Calculated properties

BeSiN2 (space group P-4m2) was studied in an optimally tuned hybrid, where its calculated E_g equals 5.54 eV. Within HSE06, Au3SbS3 (space group R3c) is found to have a calculated direct band gap of 2.10 eV. Within r2SCAN, Al3B8V (space group #191) is found to have a volume of 8.3 Å3/atom. Within r2SCAN, a (111)-oriented surface of Al3Ga5O16Zn4 (space group #51) (remark: may be polar) is found to have an E_surf of 1.70 J/m2. RaTe3 (space group #113) (temperature: 600, bands: hse06, carriers: holes, doping: 19) was studied in AMSET without the carriers' screening of phonons (r2SCAN's bands fitted to HSE06's, with spin-orbit coupling), where its AMSET-predicted Seebeck coefficient α at n_h = 10¹⁹ cm⁻³ and T = 600 K equals 544 μV/K, its peak thermoelectric power factor (PF) for holes calculated with AMSET at 600 K equals 10.2 μW/(cm K²), its maximum p-type power factor along the best axis at 600 K from AMSET equals 12.9 μW/(cm K²), its best-to-worst-axis S²σ ratio at 600 K from AMSET, at the hole concentration that maximises the best-axis S²σ equals 2.7 and its p-type zT_max at 600 K for an assumed κ_lat equals 0.46. Ca4GeMn (space group #129) was studied in r2SCAN, where its theoretical density equals 2.46 g/cc, its decomposition energy (negative if stable) equals 74 meV atom⁻¹, its cohesion energy equals 2.86 eV/atom and its Fermi-level density of states equals 0.62 per eV per atom. Ba3BiN (space group #194) was studied in r2SCAN, where its net magnetization equals 0.00 μ_B/atom. Within Meep, on r2SCAN with the gap of HSE06, GaHfNbO6 (space group #102) is found to have an extinction ratio of the wire-grid polariser at a wavelength of 193 nm of 28.7 dB and a wire-grid polarizer transmittance at 193 nm of 28 %. Within r2SCAN, Mo3O12Y2 (space group #15) is found to have a theoretical density of 4.80 g/cc, a decomposition energy (negative if stable) of -16 meV atom⁻¹ and a cohesion energy of 6.21 eV/atom. Experimentally, Mo3O12Y2 (tetragonal, P-421m) has a density of 4.79 g/cm³. Within r2SCAN, a (111)-oriented surface of pyrochlore O3TaTl (remark: may be polar) is found to have an E_surf of 1.28 J/m2. Within r2SCAN+rVV10, stannite CuGaSe4Zn2 is found to have a net magnetization of 0.00 μ_B/atom. Within r2SCAN, Al2AsBi (space group #122) is found to have an E_form of -0.28 eV/atom.